{"compound": "bare C54-TiSi2(001) vs. a-SiO2 (4.1 OH/nm²)", "system": "initial uptake of tricarbonyl(trimethylenemethane)ruthenium after the inhibitor butanethiol (100 Pa; a full layer wherever it stays), precursor at 10 Pa", "method": "transition-state theory on rev-vdW-DF2//r2SCAN+rVV10 (no better than guessing on published processes)", "remark": "this method missed its lab check on sticking probabilities; first steps on ideal surfaces, not a film's selectivity; one patch of a glass that a learned potential made; the reference surface relaxed to a lower form; the slab has a lower form; this approach missed its lab check on selectivity; uptake on TiSi2(001) is rough", "log10 of the uptake rate on TiSi2(001) over that on SiO2 (150 °C)": -40.5}